Calculated properties

compound, symmetry, system, theory, interatomic separation r(As-Si) for the 4 Si atoms closest to As [Å], force constant k of the As–Si stretch (4 nearest Si atoms) [eV/Å²]
3C-carborundum, F-43m, "As incorporated on the C sublattice, charge +1", DFT (r2SCAN), 2.19, 15.2